DFT results

| formula | symmetry | case | theory | result |
|---|---|---|---|---|
| Ti4Mo2CN | P-3m1 | at 4 GPa | LDA | density of electronic states g(E) within roughly 0.2 eV on either side of the Fermi level 0.897 states/eV per atom |
| PdNi2 | P-3m1 | - | PBEsol | density of electronic states g(E) within roughly 0.2 eV on either side of the Fermi level 1.669 states/eV per atom; average band velocity magnitude at EF 2.570 10⁵ m/s; spin polarization near the Fermi level -76.88 %; G_VRH 88.30 GPa; VRH Young's modulus 232.6 GPa; c11 346.3 GPa |